Formula & System & Method & Remark & ¹⁷O NMR quadrupolar coupling parameter C_Q [MHz] \\
\hline
am-InGaZnO₄ & O atom (bonded to 1 In and 2 Ga; 3.06 Å from the defect) at interstitial H (charge -1; as H on metal; nearest metals Ga at 1.9 Å, In at 1.9 Å, Ga at 3.2 Å, Ga at 3.2 Å and Ga at 3.4 Å) & LAK on r2SCAN geometries & such values missed their lab check; a learned potential made the glass; usually not the lowest form at this charge; includes a lasting rearrangement of the glass & 4.56 \\